Simulation summary

Calculations on Rb3Li2HgF8 in P-3m1 with r²SCAN yield a N(E$_F$) of 0.60 per eV per atom.

With r²SCAN, we obtain for Sc2Fe5GeB2 in P4/mbm a N(E$_F$) of 0.47 per eV per atom.